{"formula": "Fe5 Ni3", "sg": "Cmmm", "case": "(021) face", "xc": "r2SCAN", "specific surface energy [J/m2]": 2.29}
{"formula": "Cu2 Mg1 Se4 Sn1", "sg": "I4̄", "case": "(102) face", "xc": "r2SCAN+rVV10", "remark": "may be polar", "specific surface energy [J/m2]": 0.63}
{"formula": "O4 Sn1 Ti1", "sg": "Pmn2₁", "case": "(001) face", "xc": "r2SCAN", "specific surface energy [J/m2]": 1.21}
{"formula": "I6 Rb4 Sr1", "sg": "R3̄c", "case": "(101̄1) face", "xc": "r2SCAN+rVV10", "specific surface energy [J/m2]": 0.23}
{"formula": "Bi1 Mg2 O6 V1", "sg": "Pnma", "case": "(101) face", "xc": "r2SCAN", "remark": "perhaps lowered by a distortion", "specific surface energy [J/m2]": 0.93}
{"formula": "Br3 Cs1 Pb1", "sg": "Pnma", "case": "(011) face", "xc": "r2SCAN+rVV10", "specific surface energy [J/m2]": 0.28}
{"formula": "Au3 Sn1", "sg": "I4/mmm", "case": "(101) face", "xc": "r2SCAN", "remark": "perhaps lowered by a distortion", "specific surface energy [J/m2]": 0.54}
{"formula": "Ga9 La3 Zn2", "sg": "Immm", "case": "(101) face", "xc": "r2SCAN", "specific surface energy [J/m2]": 0.80}
{"formula": "Cl1 O3 Sn1 Tb1", "sg": "C2/m", "case": "(001) face", "xc": "r2SCAN", "specific surface energy [J/m2]": 0.45}
{"formula": "B2 Ti3", "sg": "P4/mbm", "case": "(100) face", "xc": "PBEsol", "specific surface energy [J/m2]": 2.89}
{"formula": "Ga1 Zn1 Zr6", "sg": "Pm3̄", "case": "(111) face", "xc": "r2SCAN", "specific surface energy [J/m2]": 1.78}
{"formula": "Al1 Ga2 Hf2", "sg": "Fdd2", "case": "(011) face", "xc": "r2SCAN", "specific surface energy [J/m2]": 1.95}
{"formula": "P1 Pd12 Y4", "sg": "Im3̄m", "case": "(100) face", "xc": "r2SCAN", "specific surface energy [J/m2]": 1.59}
{"formula": "Zr2Ga3", "sg": "Fdd2", "case": "(120) surface", "xc": "r2SCAN", "specific surface energy [J/m2]": 1.65}
{"formula": "Hf2 Sb3 Te1", "sg": "Pnnm", "case": "(100) face", "xc": "r2SCAN+rVV10", "specific surface energy [J/m2]": 0.84}
{"formula": "Zn₂SiO₄-III", "case": "(011) face", "xc": "r2SCAN", "specific surface energy [J/m2]": 0.88}
{"formula": "Rh2 Sr2 Zn1", "sg": "Immm", "case": "(011) face", "xc": "r2SCAN", "specific surface energy [J/m2]": 0.88}
{"formula": "Ba1 Pd2 Zn2", "sg": "Fddd", "case": "(110) face", "xc": "r2SCAN", "specific surface energy [J/m2]": 0.76}
{"formula": "Si3 Ti2 Zr3", "sg": "P6₃/mcm", "case": "(0001) face", "xc": "r2SCAN", "specific surface energy [J/m2]": 1.97}
{"formula": "Ca5 F22 Zr3", "sg": "P2₁2₁2", "case": "(011) face", "xc": "r2SCAN", "specific surface energy [J/m2]": 0.57}
{"formula": "Ca2Ag12Ga5", "sg": "R-3m", "case": "(10-10) surface", "xc": "r2SCAN", "specific surface energy [J/m2]": 0.87}
{"formula": "Mg2 O4 Zr1", "sg": "Imma", "case": "(110) face", "xc": "r2SCAN", "specific surface energy [J/m2]": 1.31}
{"formula": "La3Au3Bi4", "sg": "I-43d", "case": "(211) surface", "xc": "r2SCAN", "specific surface energy [J/m2]": 0.83}
{"formula": "Bi17 O36 V1 Y6", "sg": "P1", "case": "(120) face", "xc": "r2SCAN", "specific surface energy [J/m2]": 0.45}